First-principles data

According to DFT-PBEsol, TaCr$_{2}$Mn in F$\bar{4}$3m (+2.4% biaxial strain in (111), no Poisson relaxation) (remark: without LO-TO splitting) has a highest-frequency Γ mode without LO–TO splitting of 264 cm-1.

At the MACE-MPA-0 (machine-learned potential) level, IrIn$_{6}$ in P4/mmm (remark: without LO-TO splitting) shows a highest-frequency Γ mode without LO–TO splitting of 145 cm-1.